Simulation summary

r2SCAN predicts that ordered InAs₀.₄Sb₀.₆ (No. 160) has a lattice constant a of 4.515 Å, a lattice constant c of 55.24 Å, a density of 5.565 g/cm³, a mean distance to the nearest neighbour of 2.731 Å, a shortest distance from In to its first shell of neighbours of 2.646 Å and a longest distance from In to its first shell of neighbours of 2.842 Å.
r2SCAN gives LiCuInAlTe₄ (No. 82) (uniaxial strain ε = +1% along [110]) a static permittivity of 10.0.
PBEsol+SOC gives ScRh₂Ni (No. 123) a density of states within about 0.2 eV of the Fermi level of 1.102 states/eV per atom.
HSE06 gives SrAu2AgGe (Imm2) a density of states within about 0.2 eV of the Fermi level of 0.348 states/eV per atom.
HISS gives InGaP2 (Cm) a volume of 22.5 Å³ per atom.
LDA predicts that NbTiGe (I4/mmm) (on the lattice of HfTiGe) has a density of states within about 0.2 eV of the Fermi level of 0.749 states/eV per atom.
HSE06 gives dialuminum trisulfide (No. 109) a calculated band gap of 4.26 eV. Measurements on Al2S3 (α, P61) find a band gap of 4.1 eV (300 K).
PBEsol predicts that YZn₅ (No. 191) has a calculated band gap of 0.00 eV.